Simulation summary

monoclinic Sn2Cu2Ca (space group C2/m, No. 12) / r2SCAN+rVV10 / a-axis plasma energy ħω_p: 5.84 eV / b-axis plasma energy ħω_p: 5.51 eV / plasma frequency ωp along c: 4.38 eV / intraband plasma frequency maximised over crystal directions: 5.84 eV
KCo2As2 (space group I4/mmm) / r2SCAN+rVV10 / a-axis plasma energy ħω_p: 3.75 eV / b-axis plasma energy ħω_p: 3.75 eV / plasma frequency ωp along c: 1.53 eV / intraband plasma frequency maximised over crystal directions: 3.75 eV
cubic Ni3GeH (space group Pm-3m, No. 221) / r2SCAN+rVV10 / a-axis plasma energy ħω_p: 4.70 eV / b-axis plasma energy ħω_p: 4.70 eV / plasma frequency ωp along c: 4.70 eV / intraband plasma frequency maximised over crystal directions: 4.70 eV
Sr5Nb5O17 (space group Pnnm) / r2SCAN meta-GGA / a-axis plasma energy ħω_p: 0.38 eV / b-axis plasma energy ħω_p: 0.14 eV / plasma frequency ωp along c: 2.42 eV
rhombohedral Bi2Ge3S6 (space group R3m, No. 160) / r2SCAN+rVV10 / a-axis plasma energy ħω_p: 1.60 eV / b-axis plasma energy ħω_p: 1.60 eV / plasma frequency ωp along c: 0.57 eV / intraband plasma frequency maximised over crystal directions: 1.60 eV
monoclinic Lu2LiTe3 (space group C2/m, No. 12) / r2SCAN+rVV10 / a-axis plasma energy ħω_p: 3.62 eV / b-axis plasma energy ħω_p: 3.65 eV / plasma frequency ωp along c: 3.21 eV / intraband plasma frequency maximised over crystal directions: 3.65 eV
tetragonal TlHgLi2 (space group P4/mmm, No. 123) / r2SCAN+rVV10 / a-axis plasma energy ħω_p: 8.38 eV / b-axis plasma energy ħω_p: 8.38 eV / plasma frequency ωp along c: 8.15 eV / intraband plasma frequency maximised over crystal directions: 8.38 eV
Pd2Te3 (space group R-3m) / r2SCAN+rVV10 / a-axis plasma energy ħω_p: 4.94 eV / b-axis plasma energy ħω_p: 4.94 eV / plasma frequency ωp along c: 3.29 eV / intraband plasma frequency maximised over crystal directions: 4.94 eV
WC-type HfS / r2SCAN+rVV10 / a-axis plasma energy ħω_p: 0.91 eV / b-axis plasma energy ħω_p: 0.91 eV / plasma frequency ωp along c: 1.19 eV / intraband plasma frequency maximised over crystal directions: 1.19 eV
La4Sb3S (space group P2/c) / r2SCAN+rVV10 / a-axis plasma energy ħω_p: 3.01 eV / b-axis plasma energy ħω_p: 2.97 eV / plasma frequency ωp along c: 3.03 eV / intraband plasma frequency maximised over crystal directions: 3.19 eV
Ca3Pd2 (space group I4/mmm) / r2SCAN+rVV10 / a-axis plasma energy ħω_p: 3.65 eV / b-axis plasma energy ħω_p: 3.65 eV / plasma frequency ωp along c: 4.43 eV / intraband plasma frequency maximised over crystal directions: 4.43 eV
CsCl-type AuY / r2SCAN+rVV10 / a-axis plasma energy ħω_p: 5.64 eV / b-axis plasma energy ħω_p: 5.64 eV / plasma frequency ωp along c: 5.64 eV / intraband plasma frequency maximised over crystal directions: 5.64 eV